Calculated properties

| formula | symmetry | case | method | remark | result |
|---|---|---|---|---|---|
| Al3Pt2 | P-3m1 | - | r2SCAN | not checked against measurements | E_f(Schottky) per formula unit, defects at infinite separation 8.42 eV; antisite defect pair formation energy in the dilute limit, without binding energy 4.57 eV; Pt Frenkel pair formation energy for well-separated defects 3.12 eV; Al Frenkel pair formation energy for well-separated defects 3.19 eV |
| the reaction PhEt* + O* → cyclo[C(CHCH3)CHCHCHCHCH]* + OH* on Ru(10-11) | - | PhEt: ethylbenzene | RPBE//rev-vdW-DF2 | not checked against measurements | reaction energy with each species adsorbed separately 0.09 eV |
| hydrolysis of the Ge-H bond of GeH2(SiH3)-H (SiGe cluster model) in water | - | 3 additional explicit water molecules, pure water, direct pathway without an adduct | ωB97M-V/SMD//B3LYP-D4 | this method missed its lab check; the change with temperature is unreliable; ωB97M-V's barriers for Ge and SiGe are far above those from measured etch rates | effective activation Gibbs energy at 80 °C (maximum rise above the lowest preceding minimum, reactants included) 197.9 kJ mol⁻¹; decadic logarithm of the Eyring–Polanyi rate per bond in s⁻¹ at 80 °C in neat water -16.4; effective activation Gibbs energy at 160 °C (maximum rise above the lowest preceding minimum, reactants included) 211.1 kJ mol⁻¹; decadic logarithm of the Eyring–Polanyi rate per bond in s⁻¹ at 160 °C in neat water -12.5 |
| gas-phase reaction AsH2(NiPr2) → AsH2(NHiPr) + propene | - | - | transition-state theory on ωB97M-V//PBE0-D3(BJ) | not checked against measurements | log10[k∞(200 °C)/s⁻¹] -16.6; log10[k∞(300 °C)/s⁻¹] -11.4; log10[k∞(400 °C)/s⁻¹] -7.7 |
| amorphous TiO2 with 4.1 OH per nm² | - | reaction O-H* + HfCl4 → O-HfCl3* + HCl, 1.46 nm² cell | ωB97M-V//r²SCAN+rVV10 | not checked against measurements; one patch of a glass that a learned potential made | energy of the adsorbed products relative to the separated reactants -1.73 eV; reaction energy from the separated reactants to the separated products -1.19 eV; energy cost of desorbing the volatile by-product 0.54 eV |
| F-covered Ge(100) at 9.4 F atoms/nm², starting from the clean p(2×2) buckled-dimer surface | - | reaction 1/2 F2(g) → F(surface), A = 1.28 nm² per surface cell | r²SCAN+rVV10 | this method missed its lab check on metals; a rebuilt layer, which a real surface needn't reach | integral reaction energy at this coverage, averaged from zero coverage -3.66 eV; ΔEr averaged over the coverage interval starting at 7.8 nm⁻² and ending at this coverage -3.48 eV |
| gaseous W(CO)5(PH3)⁺ | - | doublet, cation of: pentacarbonyl(phosphine)tungsten | ωB97X-D3(BJ) | - | zero point energy (ZPE) 1.872 eV |
| non-crystalline MgSiO3 | - | reaction Si-O + HF → Si-F + H-O of one molecule with one Si-O bond, at the bond with the lowest TS energy found | r²SCAN+rVV10 | barely checked against measurements; a learned potential made the glass; probably about 0.2 eV too low, to judge by coupled cluster on molecules; the search is unsure in glasses with a metal; the molecule may have easier ways to react; the attacked bond doesn't fully break; includes the molecule's move from another atom, where it may react more easily | activation barrier ΔE‡ referenced to the molecule's most stable precursor state at the bond 0.79 eV |